DFT results

r2SCAN+rVV10 predicts that orthorhombic InSbS3(001) on a monoclinic Nb2O5(100) substrate has a work per unit area to separate the interface into two free surfaces of 0.377 J/m2, a smallest cross-interface atomic separation of 2.63 Å and an interfacial dipole shift of -0.356 eV.
r2SCAN+rVV10 with HSE06 band edges gives the orthorhombic ScAlN2(110) [wurtzite (10-10)]/tetragonal CuInSe2(110) interface a valence band offset E_v(ScAlN2) − E_v(CuInSe2) of -1.11 eV and a conduction band offset E_c(ScAlN2) − E_c(CuInSe2) of 2.36 eV.